| Formula | System | Functional | Remark | Adsorption energy before reaction (negative if bound) [eV] |
|---|---|---|---|---|
| I-terminated Si(100)-(2×1), one I per dimer atom | etch step (*Si)2(*SiI)SiI + I2(g) → (*Si)2SiI2 + *SiI2 (I2 breaking the Si-Si dimer bond), 1.18 nm² supercell | RPBE//r2SCAN+rVV10 | not checked against measurements; includes the strain of a crowded layer | -0.02 |
| amorphous SiO2 with a surface Si-CH3 density of 4.1 nm⁻² | etch step (*O)3Si(CH3) + H2O(g) → (*O)2Si(CH3)(OH) + *OH (H2O breaking the Si-O back bond), surface Si with pre-reaction bonds to O of 1.61, 1.64 and 1.66 Å and to C of 1.84 Å, of which the 1.66 Å one breaks, lateral cell area 1.45 nm² | HSE06-D3(BJ)//r2SCAN+rVV10 with a CCSD(T) cluster correction | not checked against measurements; one patch of a glass that a learned potential made; one site of one small amorphous model | -0.38 |